Calculated properties

triclinic C$_{22}$H$_{30}$CdCl$_{2}$N$_{10}$O$_{6}$S$_{2}$ (P-1, #2)
functional: r2SCAN+rVV10 shifted to the HSE06 gap
Abbe number: 4.6

Ga2O3 (Pbcn), Cr on Ga's site, in the growth that favours it most
functional: r2SCAN with HSE06 band edges
formation energy with Fermi level at valence band top (charge +2): -3.02 eV
formation energy with Fermi level at valence band top (charge +1): -1.74 eV
formation energy with Fermi level at valence band top (charge 0): 0.17 eV

AuZr2O2 (I4/mmm)
functional: r²SCAN
daylight through a 10 nm film: 59 %

monoclinic IrY$_{3}$O$_{7}$ (P2$_{1}$/m, #11)
functional: r²SCAN
field gradient Vzz (Ir): 21.7 ×10²¹ V/m²
field gradient's asymmetry (Ir): 0.65
quadrupole coupling size (Ir): 428 MHz
highest NQR line (Ir): 228 MHz

Sr2Cu3AuGa4 (P-4m2)
functional: r²SCAN
quadrupole coupling size (Au): 62.0 MHz
highest NQR line (Au): 31.0 MHz

monoclinic Bi$_{2}$PtPd$_{4}$ (C2/m, #12)
functional: r²SCAN
field gradient Vzz (Pt): 6.47 ×10²¹ V/m²
field gradient's asymmetry (Pt): 0.92

rhombohedral WCa$_{3}$O$_{6}$ (R-3, #148)
functional: r²SCAN
electron polaron mass: 5.7 m_e

rhombohedral Sn$_{2}$Au (R-3m, #166)
functional: r²SCAN
field gradient Vzz (Au): -8.63 ×10²¹ V/m²
field gradient's asymmetry (Au): 0.00
quadrupole coupling size (Au): 114 MHz
highest NQR line (Au): 57.0 MHz

monoclinic IrPtSr$_{2}$O$_{6}$ (C2/m, #12)
functional: r2SCAN + SOC
orbital moments (spins along [1 0 −0.59], Ir): 0.067 μB
orbital moments (spins along b, Ir): 0.032 μB

pyrite-type RuS$_{2}$, r²SCAN-relaxed geometry
functional: evGW0
calculated least direct gap: 1.42 eV
experimental value: smallest direct gap 1.85 eV

YbPtSi (Pnma)
functional: r²SCAN
field gradient Vzz (Pt): 19.1 ×10²¹ V/m²
field gradient's asymmetry (Pt): 0.25

α-SnO (P4/nmm), Sn 3d5/2 core level
functional: HSE06
binding energy from the Fermi level: 483.55 eV

orthorhombic ScCuBaTe$_{2}$S (Cmcm, #63)
functional: GW (G0W0 from r2SCAN)
calculated band gap: 1.31 eV

monoclinic InSbTe$_{3}$ (P2$_{1}$/m, #11)
functional: r2SCAN + SOC
remark: The undoped crystal's own electrons and holes change the coefficient by 10 μV/K or more up to 10²⁰ per cm³ at 300 K, up to 10²¹ at 600 K and up to 10²¹ at 900 K, and the second set's often at heavier doping and lower temperature too. Those values, of which some even have their sign reversed, hang on the overlap, and on giving electrons and holes the same relaxation time. r2SCAN can close a real gap
undoped Seebeck coefficient (third, 600 K): 0 μV/K

triclinic CoLaN$_{3}$ (P-1, #2)
functional: r²SCAN
rms displacement at 298 K (La, a): 0.088 Å
rms displacement at 298 K (La, b): 0.098 Å
rms displacement at 298 K (La, c): 0.090 Å
rms displacement at 298 K (Co, a): 0.108 Å
rms displacement at 298 K (Co, b): 0.084 Å
rms displacement at 298 K (Co, c): 0.099 Å

monoclinic IrYSi (P2$_{1}$/c, #14)
functional: r²SCAN
field gradient Vzz (Ir): 13.0 ×10²¹ V/m²
field gradient's asymmetry (Ir): 0.58
quadrupole coupling size (Ir): 257 MHz
highest NQR line (Ir): 135 MHz